bare monoclinic HfO<sub>2</sub>(001) substrate, ordered monolayer of the phosphonic acid C11H25O4P (R-PO(OH)2 → RPO3H* + H*, R = 11-hydroxyundecyl, H* on a surface anion), 3.79 molecules per square nanometre, with 1 in the computational cell by BEEF-vdW on rev-vdW-DF2 geometries (remark: this kind of calculation missed its lab check; such changes were mostly too negative; includes a rearrangement of the surface) => work function shift relative to the uncoated surface, from the vacuum potential step in the absence of band bending -1.45 eV